DFT results

Within rev-vdW-DF2, CN on CH-precovered Ru(0001) (7.9 CH/nm²) (1.02 nm² cell) (remark: the layer has a lower arrangement that the search missed) is found to have a shortest bond from adsorbate C to surface Ru of 1.96 Å, a shortest bond from adsorbate N to surface Ru of 2.31 Å and a C-N bond length within the adsorbate of 1.23 Å.